According to TASK, BaLaF5 (C2/c) has a calculated TASK lowest direct band gap minus fundamental band gap of 0.03 eV.